amorphous HfO2 between TiN(001) electrodes with 5.2 more O per nm², Ti atom (bonded to 5 N at 2.00 to 2.15 Å and 1 C at 2.15 Å; bonded to the added C; in the electrode's outer plane) at C on O's site (in the electrode's outer plane) in a stack
functional: r²SCAN
remark: one small model of the interface; the stack has a lower, rebuilt form; includes a wider rearrangement of the stack; atoms move off their sites
q_Bader(Ti) in the ground state: 1.91 e

MIM capacitor with TiN(001) electrodes, amorphous HfO2 and amorphous SiO2 dielectrics and 1.7 added O per nm², Ti atom (bonded to 1 F at 1.98 Å and 5 N at 2.03 to 2.22 Å; bonded to the added F; in the electrode's outer plane against the amorphous HfO2) at interstitial F (1.8 Å into the amorphous HfO2 from the electrode's outer plane) in a stack
functional: r²SCAN
remark: one small model of the interface; includes a wider rearrangement of the stack
q_Bader(Ti) in the ground state: 1.94 e

bare (100) face of TiN, surface Ti atom (bonded to H and 5 N; 0.1 Å below the adsorbate-free surface's top heavy atom; one of 2 alike) beside intact adsorbed trisilylamine, at a coverage of 0.86/nm²
functional: r2SCAN on r2SCAN+rVV10 geometries
remark: at best metastable, as a reacted form is lower
ground-state q_Bader(Ti): 1.83 e
atoms-in-molecules (AIM) charge on Ti with the core vacancy present and its charge counted: 1.45 e

tetragonal strontium titanate in I4/mcm, strontium–oxygen divacancy (Va_Sr–Va_O), charge 0, on the O site with 2 Ti at 1.96 Å and 4 Sr at 2.67 to 2.85 Å, atom: Ti with 5 O at 1.78 to 1.97 Å, 2.1 Å from the defect
functional: r²SCAN
Ti Bader charge q (ground state): 2.20 e
Δq_Bader(Ti) relative to the pristine bulk: -0.09 e

unpassivated silicon (100) in the p(2×2) tilted-dimer structure, Ti atom (in I3Ti; bonded to 3 I, and to 3 Si of the surface) of reacted TiI4 (split into I3Ti (on Si) and I (on Si)), at a coverage of 0.85/nm²
functional: r2SCAN on r2SCAN+rVV10 geometries
remark: other products may be lower
ground-state q_Bader(Ti): 1.40 e

bare C54-phase TiSi2(001), surface Ti atom (bonded to H and 7 Si, and to C and Ga of the adsorbate; level with the adsorbate-free surface's top heavy atom) beside reacted GaEt3 (split into C4H10Ga (on Si and Ti) and C2H5 (on Si and Ti)), at a coverage of 0.64/nm²
functional: r2SCAN on r2SCAN+rVV10 geometries
remark: the thin slab distorts; the surface is metastable, as it has a lower form; other products may be lower
ground-state q_Bader(Ti): 1.24 e
atoms-in-molecules (AIM) charge on Ti with the core vacancy present and its charge counted: 0.84 e

β-silicon nitride in P63/m, vacancy–Ti defect pair (Va_N–Ti_Si), charge +1, on the N site with 3 Si at 1.73 Å, atom: Ti with 4 N at 1.86 to 2.76 Å, part of the defect
functional: r²SCAN
remark: the vacancy's electrons may be shared out unevenly
Ti Bader charge q (ground state): 1.93 e

SiO2 (amorphous, 4.1 surface OH per nm²), Ti atom (bonded to 4 I, and to 2 O of the surface) of intact adsorbed TiI4, at a coverage of 0.69/nm²
functional: r2SCAN on r2SCAN+rVV10 geometries
remark: one small patch, and a learned potential made the glass; the surface is metastable, as it has a lower form
ground-state q_Bader(Ti): 1.80 e
atoms-in-molecules (AIM) charge on Ti with the core vacancy present and its charge counted: 1.47 e
Bader electrons gained by the adsorbate upon core-hole creation (overestimates the charge transfer): 0.13

Ti adatom on freestanding h-BN monolayer with one B vacancy and 3 O substituents on its rim, at the site where it adsorbs
functional: r2SCAN+rVV10
Bader charge of Ti: 1.27 e
Hirshfeld atomic spin moment, Ti: 1.56 μB
total magnetic moment: 2 μB
minimum Ti–O distance: 1.83 Å
minimum Ti–B distance: 2.19 Å

single Ti atom on free-standing monolayer 1H-MoS2 doped with O at both S sites of one column, at the site where it adsorbs
functional: r2SCAN+rVV10
Bader charge of Ti: 1.44 e
Hirshfeld atomic spin moment, Ti: 1.14 μB
total magnetic moment: 2 μB
minimum Ti–O distance: 1.80 Å
minimum Ti–S distance: 2.41 Å
minimum Ti–Mo distance: 2.57 Å

tetragonal ditungsten nitride in I41/amd, Ti diffusion via vacancies, substituting for W, as a complex with a vacant W site
functional: r²SCAN
QB(Ti, TS) from Bader charge analysis: 1.41 e
Ti magnetic moment at the saddle point: 0.0 μB
defect relaxation volume in the saddle-point configuration: 1.6 Å^3
minimum Ti-N distance at the transition state: 1.99 Å
minimum Ti-W distance at the transition state: 2.49 Å

rutile (titanium dioxide), Zr incorporated on the Ti sublattice, charge 0, atom: Ti with 6 O at 1.92 to 1.99 Å, 3.0 Å from the defect
functional: r²SCAN
Ti Bader charge q (ground state): 2.33 e
Δq_Bader(Ti) relative to the pristine bulk: -0.01 e

bare amorphous InGaZnO4 substrate, Ti atom (bonded to 4 Cl, and to 2 O of the surface) of intact adsorbed TiCl4, at a coverage of 0.86/nm²
functional: r2SCAN on r2SCAN+rVV10 geometries
remark: one small patch, and a learned potential made the glass
ground-state q_Bader(Ti): 2.15 e

bare AlN(10-10), Ti atom (bonded to 4 Cl, and to 2 N of the surface) of intact adsorbed TiCl4, coverage 1.08 per nm²
functional: r2SCAN on r2SCAN+rVV10 geometries
remark: partly dissociated, with a bond stretched by over 18%; less sure, as electrons probably drifted into a level that the hole pulls down
atoms-in-molecules (AIM) charge on Ti with the core vacancy present and its charge counted: 1.67 e
Bader electrons gained by the adsorbate upon core-hole creation (overestimates the charge transfer): 0.94

TaN in P-6m2, Ti on Ta's site
functional: r²SCAN
Bader charge on Ti: 1.55 e
local magnetic moment on Ti: 0.0 μB
V_rel: -1.8 Å^3
minimum Ti-N distance: 2.23 Å
minimum Ti-Ta distance: 2.86 Å

GaP in F-43m, Ti on Ga's site at the intrinsic stacking fault on (111), charge +1
functional: r2SCAN (VASP)
net atomic charge of Ti from Bader analysis, site nearest the fault plane: 1.6 e
d_min(Ti–P) at the site closest to the fault plane: 2.397 Å
off-center displacement of Ti at the site closest to the fault plane: 0.03 Å
Bader charge of Ti far from the fault: 1.6 e
minimum Ti–P distance far from the fault plane: 2.393 Å
off-center displacement of Ti far from the fault: 0.00 Å

bare (001) surface of monoclinic HfO2, Ti atom (in Cl3Ti; bonded to 3 Cl, and to 2 O of the surface) of reacted TiCl4 (split into Cl3Ti (on Hf and O) and Cl (on Hf)), at a coverage of 0.95/nm²
functional: r2SCAN on r2SCAN+rVV10 geometries
remark: the surface is metastable, as it has a lower form; other products may be lower; less sure, as electrons probably drifted into a level that the hole pulls down
atoms-in-molecules (AIM) charge on Ti with the core vacancy present and its charge counted: 1.85 e
Bader electrons gained by the adsorbate upon core-hole creation (overestimates the charge transfer): 0.66

one Ti atom on a substrate-free InSe single layer with an isolated Se vacancy in the uppermost Se plane, adsorption from the upper side, relaxed
functional: r2SCAN+rVV10
Bader charge of Ti: 1.07 e
Hirshfeld atomic spin moment, Ti: 1.81 μB
total magnetic moment: 2 μB
minimum Ti–Se distance: 2.66 Å
minimum Ti–In distance: 2.78 Å

W2C in P-31m, Ti on W's site
functional: r²SCAN
Bader charge on Ti: 1.50 e
local magnetic moment on Ti: 0.0 μB
V_rel: -0.2 Å^3
minimum Ti-C distance: 2.11 Å

amorphous ZrO2 film with TiN(001) top and bottom electrodes and 5.2 × 10¹⁴ cm⁻² of extra oxygen, Ti atom (bonded to 2 O at 1.92 to 2.00 Å and 4 N at 2.10 to 2.29 Å; 0.6 Å outside the electrode's outer plane) in a stack
functional: r²SCAN
remark: one small model of the interface
q_Bader(Ti) in the ground state: 2.11 e

SiC in P63mc, Ti on Si's site at the triple Shockley stacking fault (5,3) on (0001), 4H polytype, Zhdanov numbers counted towards the Si face, charge 0
functional: r2SCAN (VASP)
net atomic charge of Ti from Bader analysis, site nearest the fault plane: 1.8 e
d_min(Ti–C) at the site closest to the fault plane: 1.998 Å
off-center displacement of Ti at the site closest to the fault plane: 0.00 Å
Bader charge of Ti far from the fault: 1.8 e
minimum Ti–C distance far from the fault plane: 2.001 Å
off-center displacement of Ti far from the fault: 0.05 Å

bare Rh(111), Ti atom (in Cl3Ti; bonded to 3 Cl, and to 3 Rh of the surface) of the adsorbed product of the step TiCl4 → TiCl3* + Cl*, coverage 1.01 per nm²
functional: r2SCAN on r2SCAN+rVV10 geometries
remark: the product may have lower forms
ground-state q_Bader(Ti): 1.73 e
atoms-in-molecules (AIM) charge on Ti with the core vacancy present and its charge counted: 1.39 e
Bader electrons gained by the adsorbate upon core-hole creation (overestimates the charge transfer): 1.19

2H-tungsten diselenide in P63/mmc, Ti incorporated on the W sublattice, 2H polytype, at the measured lattice, charge 0, atom: Ti with 6 Se at 2.52 to 2.53 Å, part of the defect
functional: r²SCAN
remark: the ground state's spin is unsure
Ti Bader charge q (ground state): 1.50 e

titanium interstitial in amorphous Ti42C17N41, inserted into the largest voids, then relaxed, average over sites
functional: r²SCAN
remark: a learned potential made the glass
Ti Bader charge in the transition state for the lowest-barrier migration hop: 1.71 e
Ti Bader volume in the transition state for the lowest-barrier migration hop: 9.9 Å^3
m_Ti at the transition state (TS) of the lowest-barrier hop: 0.1 μB
nearest-neighbour distance of Ti at the saddle point of the lowest-barrier hop: 1.96 Å

GaN in P63mc, Ti on Ga's site at the prismatic stacking fault on (11-20), with a shift of 1/2[1-101], charge +1
functional: r²SCAN
net atomic charge of Ti from Bader analysis, site nearest the fault plane: 2.04 e
dNN(Ti), site closest to fault plane: 1.91 Å
Bader charge of Ti far from the fault: 2.05 e
nearest-neighbor distance of Ti far from the fault: 1.927 Å

cubic nickel monoaluminide in Pm-3m, Ti diffusion via vacancies, substituting for Ni, as a complex with a vacant Ni site
functional: r²SCAN
Bader charge of Ti in the lowest-energy configuration: 0.84 e
μ(Ti) in the lowest-energy state: 0.96 μB
ground-state relaxation volume: 6.5 Å^3
shortest Ti–Al interatomic distance in the most stable configuration: 2.59 Å
shortest Ti–Ni interatomic distance in the most stable configuration: 2.82 Å

one Ti atom on a free-standing trigonal-prismatic (1H) WS2 monolayer lacking one S atom in the upper face and the S atom directly beneath it, at the site where it adsorbs
functional: r2SCAN+rVV10
Bader charge of Ti: 1.15 e
Hirshfeld atomic spin moment, Ti: 0.00 μB
total magnetic moment: 0 μB
minimum Ti–W distance: 2.58 Å

lone titanium adatom on suspended monolayer graphene with a subnanometre one-ring pore (six C atoms removed) whose 6 edge atoms are each capped by one fluorine atom, at the site where it adsorbs
functional: r2SCAN+rVV10
Bader charge of Ti: 1.19 e
Hirshfeld atomic spin moment, Ti: 1.74 μB
total magnetic moment: 2 μB
minimum Ti–C distance: 1.98 Å
minimum Ti–F distance: 2.15 Å

cubic ruthenium aluminide in Pm-3m, Ti incorporated on the Ru sublattice
functional: r²SCAN
Bader charge on Ti: 1.25 e
local magnetic moment on Ti: 0.0 μB
V_rel: 5.1 Å^3
minimum Ti-Al distance: 2.73 Å
minimum Ti-Ru distance: 2.85 Å

tetragonal titanium aluminide in P4/mmm, L10 structure
functional: r²SCAN
Bader charge of Ti (on the site beside 4 Ti and 8 Al): 0.74 e
Bader charge of Al (on the site beside 4 Al and 8 Ti): -0.74 e

cubic copper in Fm-3m, brittle cleavage along a (111) sheet of Ti solutes occupying Cu lattice sites, Γ_Ti = 4.52 nm⁻² (1 per 4 primitive 2D cells), cell charge q = 0, cleavage between atomic planes spaced by 2.06 Å, pre-cleavage state with Ti in the host
functional: r²SCAN
Bader charge on Ti: 1.34 e
minimum Ti-Cu distance: 2.527 Å
dilation normal to the plane of the sheet: 0.13 Å